| Formula | System | Theory | Remark | Segregation energy relative to a substitutional site in bulk Cu (negative = favorable segregation) [eV] |
|---|---|---|---|---|
| Zn at the Cu/TaN coincidence phase boundary, (111) plane of Cu against the Ta-terminated (0001) plane of WC-type TaN | most compressed Cu site, solute density 1/0.66 nm⁻², coincidence cell 4:3, twist 30°, ε(TaN) = -0.6%, -0.6% | DFT (r2SCAN) | not checked against measurements; an idealized interface, with no sites tried inside the TaN | -0.02 |